According to rVV10, TiMoS3Se [No. 8] has a mean density of states in a window of roughly ±0.2 eV centred on E_F of 0.615 states/eV per atom.

At the LDA level, ScPdCoIn [F-43m] shows a mean density of states in a window of roughly ±0.2 eV centred on E_F of 0.811 states/eV per atom, a ⟨v_F⟩ of 3.568 10⁵ m/s, a max. atomic spin moment m_s of 0.001 μB and a near-E_F spin polarization of -7.76 %.

At the TM level, the Hf-Zr-In compound Hf2ZrIn [No. 123] shows a mean density of states in a window of roughly ±0.2 eV centred on E_F of 0.857 states/eV per atom and a ⟨v_F⟩ of 3.415 10⁵ m/s.

According to LDA, Sn2Zn3SeTe4 [R-3m] (remark: doubtful) has a mean density of states in a window of roughly ±0.2 eV centred on E_F of 0.221 states/eV per atom.

According to BEEF-vdW, the Zr-Ir-Cu compound ZrIr2Cu [No. 123] has a mean density of states in a window of roughly ±0.2 eV centred on E_F of 0.830 states/eV per atom, a ⟨v_F⟩ of 3.160 10⁵ m/s, a direction-averaged Drude plasma frequency of 4.400 eV, a basal-plane Drude plasma energy ħω_p of 4.891 eV, a Drude plasma frequency for light polarized along c of 3.202 eV and a ρ_0λ averaged over transport directions of 11.03 10⁻¹⁶ Ω m².

At the r2SCAN level, Ta4GeSiN2 [No. 187] (lattice parameters set to V4GeSiN2 values) shows a mean density of states in a window of roughly ±0.2 eV centred on E_F of 0.492 states/eV per atom.

According to BLYP, the Ti-Pd-Ni-Sn compound TiPdNiSn [No. 216] has a mean density of states in a window of roughly ±0.2 eV centred on E_F of 0.650 states/eV per atom and a ⟨v_F⟩ of 3.286 10⁵ m/s.

According to AM05+SOC, zirconium vanadium silicide (Zr2VSi2) [No. 127] has a mean density of states in a window of roughly ±0.2 eV centred on E_F of 0.590 states/eV per atom.

At the PBEsol+SOC level, Rh2IrSb [I4/mmm] shows a mean density of states in a window of roughly ±0.2 eV centred on E_F of 1.212 states/eV per atom.

According to r2SCAN+SOC, Hf2Nb2CN2 [No. 44] has a mean density of states in a window of roughly ±0.2 eV centred on E_F of 0.353 states/eV per atom.

According to HSE12, inverse Heusler Mn2FeGa [No. 216] (under biaxial strain of -3% in the (001) plane) has a mean density of states in a window of roughly ±0.2 eV centred on E_F of 0.297 states/eV per atom, a near-E_F spin polarization of -35.39 % and a max. atomic spin moment m_s of 4.424 μB.

According to revTPSS, Ge3Sn [R3m] has a mean density of states in a window of roughly ±0.2 eV centred on E_F of 0.058 states/eV per atom.